## hexagonal wurtzite Al0.67Sc0.33N(0001) slab between the Ti-terminated (111) surfaces of two TiN electrodes shorted together, 8 cation planes thick, ordered alloy with zigzag chains of the rarer cation, rock-salt TiN strained to fit the film, single domain, with 1/3 F added for each outermost cation at its top interface
PBEsol on r2SCAN+rVV10 geometries results
remark: not checked against measurements; the electrode is strained by up to 5.6%; an interface reacted; a band edge is near the Fermi level in r2SCAN+rVV10, so carriers may spill into the film
Φ_Bn(P↑) − Φ_Bn(P↓), averaged over both interfaces: -0.09 eV

## ferroelectric Pca2_1 Hf0.5Zr0.5O2(001) film sandwiched between Mo(110) electrodes under short-circuit conditions, 8 cation planes thick, ordered alloy, bcc Mo strained to fit the film, abrupt single-domain model, polarization relative to cubic fluorite, Ti replacing the metal in the top electrode's first plane
TASK on r2SCAN+rVV10 geometries results
remark: not checked against measurements; a band edge is near the Fermi level in r2SCAN+rVV10, so carriers may spill into the film; electrons in the film probably pin an interface's barrier
Φ_Bn(P↑) − Φ_Bn(P↓), averaged over both interfaces: -0.54 eV

## ferroelectric Pca2_1 Hf0.5Zr0.5O2(001) film sandwiched between Ti-terminated TiN(111) electrodes under short-circuit conditions, 8 cation planes thick, ordered alloy, rock-salt TiN strained to fit the film, abrupt single-domain model, polarization counted from cubic fluorite, with Sc in place of all the outermost cations and 1/2 O removed for each outermost cation at its top interface
LDA on r2SCAN+rVV10 geometries results
remark: not checked against measurements; a band edge may be pinned at the Fermi level; electrons in the film probably pin an interface's barrier
Φ_Bn(P↑) − Φ_Bn(P↓), averaged over both interfaces: -0.51 eV

## a shorted capacitor of polar (Pca21) Hf0.5Zr0.5O2 (001) between RuAl(110) electrodes, 8 cation planes thick, ordered alloy, CsCl-type RuAl strained to fit the film, abrupt single-domain model, polarization counted from cubic fluorite, with 1/2 F added for each outermost cation at its top interface
LDA on r2SCAN+rVV10 geometries results
remark: not checked against measurements
Φ_Bn(P↑) − Φ_Bn(P↓), averaged over both interfaces: 0.26 eV
energy difference between polarization states (up minus down): -0.36 J m⁻²

## ferroelectric Pca2_1 HfO2(111) film sandwiched between Ru(0001) electrodes under short-circuit conditions, 6 cation planes thick, hcp Ru strained to fit the film, abrupt single-domain model, polarization counted from cubic fluorite, with 1/2 O added and 1/2 H added for each outermost cation at its top interface
LDA on r2SCAN+rVV10 geometries results
remark: not checked against measurements
Φ_Bn(P↑) − Φ_Bn(P↓), averaged over both interfaces: -0.16 eV
energy difference between polarization states (up minus down): -0.31 J m⁻²

## hexagonal wurtzite AlN(0001) slab between the Ti-terminated (111) surfaces of two TiN electrodes shorted together, 8 cation planes thick, rock-salt TiN strained to fit the film, abrupt single-domain model, with 1 N added for each outermost cation at its top interface
r2SCAN+rVV10 results
remark: not checked against measurements; an electrode reconstructed
Φ_Bn(P↑) − Φ_Bn(P↓), averaged over both interfaces: -0.60 eV
energy difference between polarization states (up minus down): -4.13 J m⁻²
top-electrode voltage that equalises the energies of the two polarisation states (to first order): 1.54 V

## short-circuited Mo(110)/wurtzite Al0.67Sc0.33N(0001)/Mo(110) capacitor, 8 cation planes thick, ordered alloy with zigzag chains of the rarer cation, bcc Mo strained to fit the film, abrupt single-domain model, with Nb in place of the metal of the electrode's first plane at its top interface
TASK on r2SCAN+rVV10 geometries results
remark: not checked against measurements
Φ_Bn(P↑) − Φ_Bn(P↓), averaged over both interfaces: 0.17 eV